First-principles data

Calculations on oxygen-vacancy–hydrogen complex near the interface of an amorphous ZrO2 film on amorphous Al2O3 (distance from interface 1 into the amorphous ZrO2: 1.8 Å) with HISS (remark: one site in one model; a metastable level in HSE06; the passivant doesn't stay bonded at the defect; its depth differs with its charge; the same calculation in HSE06 missed its lab check) yield a (+3/+2) charge transition level above the a-ZrO2 VBM of 4.83 eV and a (+2/+1) charge transition level above the a-ZrO2 VBM of 2.12 eV.